Simulation summary

MS2 gives a neutral Se vacancy in ZrSnS3Se (space group P3m1) (24-atom cell, from the pure elements) (remark: doubtful: it includes the strain energy of another functional's geometry) a formation energy of 1.61 eV.
r2SCAN+rVV10 gives a neutral vacancy on the O sublattice (site 2 of 2) in SiO2 (space group No. 198) (24-atom supercell, Si-rich conditions) (remark: doubtful: it includes the strain energy of another functional's geometry) a formation energy of 1.14 eV.
LDA gives a neutral vacancy on the vanadium sublattice in MoVTe4 (space group No. 187) (24-atom supercell, referenced to the pure elements) (remark: doubtful: it includes the strain energy of another functional's geometry) a formation energy of 1.99 eV.
PET-OMAD-S (machine-learned potential) predicts that a neutral N interstitial defect in Bi3Se4 (space group No. 166) (28-atom supercell, Bi-rich conditions) (remark: doubtful: it includes the strain energy of another functional's geometry) has a formation energy of 1.90 eV.
MACE-MPA-0 (machine-learned potential) predicts that a neutral vacancy on the Ge sublattice (site 2 of 2) in Si4Ge3C (space group No. 111) (referenced to the elemental phases, 32 atoms per supercell, biaxial ε∥ = -3% in (001)) has a formation energy of 0.64 eV.
LDA predicts that a neutral vacancy on the N sublattice (next to 3 Nb and 3 V) in V2NbN3 (space group No. 187) (24-atom supercell, referenced to the pure elements) (remark: doubtful: it includes the strain energy of another functional's geometry) has a formation energy of 4.75 eV.
PBE predicts that a neutral Al vacancy in zinc-blende AlP (space group F-43m) (32-atom cell, P-rich) has a formation energy of 3.89 eV.
PET-OMat-S (machine-learned potential) predicts that neutral antisite Nb on the Ta sublattice in Ta2NbC3 (space group No. 164) (24-atom supercell, referenced to the pure elements) has a formation energy of 0.23 eV.
PET-OMat-S (machine-learned potential) predicts that a neutral native Zr interstitial in Zr3Te2S (space group No. 155) (24-atom supercell, referenced to the pure elements) has a formation energy of 3.55 eV.
LDA gives a neutral Li interstitial defect in Sn2GeSiO8 (space group No. 5) (24-atom supercell, referenced to the pure elements) (remark: doubtful: it includes the strain energy of another functional's geometry) a formation energy of -0.59 eV.
r2SCAN+D4 gives neutral antisite As on the In sublattice (next to 2 P and 2 Sb) in In4P2AsSb (space group No. 38) (32-atom supercell, referenced to the pure elements) (remark: doubtful: it includes the strain energy of another functional's geometry) a formation energy of 1.74 eV.
PET-MAD-S 1.6 (machine-learned potential) gives a neutral F interstitial defect in ordered SnS1.75Se0.25 (space group No. 160) (24-atom supercell, referenced to the pure elements) a formation energy of -1.48 eV.
LDA predicts that a neutral Sb vacancy (site 1 of 2) in GeBi2Sb2Te7 (space group P3m1) (36-atom cell, from the pure elements) (remark: doubtful: it includes the strain energy of another functional's geometry) has a formation energy of 2.50 eV.
LDA predicts that a neutral vacancy on the Li sublattice in LiBeAs (space group No. 129) (48-atom supercell, referenced to the pure elements) (remark: doubtful: it includes the strain energy of another functional's geometry) has a formation energy of 1.82 eV.
LAK gives a neutral vacancy on the Te sublattice (site 3 of 4) in ordered Sn0.25Ge0.75Te (space group No. 8) (32-atom supercell, referenced to the pure elements) (remark: doubtful: it includes the strain energy of another functional's geometry) a formation energy of 0.35 eV.
r²SCAN predicts that a neutral Cu interstitial defect in CsRbPdCl6 (space group No. 216) (36-atom supercell, referenced to the pure elements) has a formation energy of -0.64 eV.
PBEsol gives neutral antisite Ta on the W sublattice in TaWC (space group No. 156) (27-atom supercell, referenced to the pure elements) a formation energy of -0.85 eV.
LDA gives a neutral N vacancy (site 1 of 6) in In2GaN3 (space group P3m1) (36-atom cell, from the pure elements) a formation energy of 1.88 eV.
LDA gives neutral antisite Cd on the Pb sublattice in PbCdBr4 (space group No. 10) (24-atom supercell, referenced to the pure elements) (remark: doubtful: it includes the strain energy of another functional's geometry) a formation energy of 0.24 eV.
MACE-MPA-0 (machine-learned potential) gives a neutral native Ti interstitial in HfTiZr2O8 (space group No. 21) (36-atom supercell, referenced to the pure elements) a formation energy of 0.35 eV.
PBEsol predicts that a neutral C vacancy in Si4GeC3 (space group P-43m) (32-atom cell, from the pure elements) has a formation energy of -0.94 eV.
TPSS predicts that a neutral Cu interstitial in GeSi2N4 (space group Cc) (28-atom cell, from the pure elements) (remark: doubtful: it includes the strain energy of another functional's geometry) has a formation energy of 7.12 eV.
LDA gives a neutral native Te interstitial in ordered Cd0.25Hg0.75Te (space group No. 25) (32-atom supercell, referenced to the pure elements) (remark: doubtful: it includes the strain energy of another functional's geometry) a formation energy of 1.38 eV.
PBEsol predicts that a neutral vacancy on the La sublattice in KLaC4 (space group No. 5) (24-atom supercell, referenced to the pure elements) has a formation energy of 5.77 eV.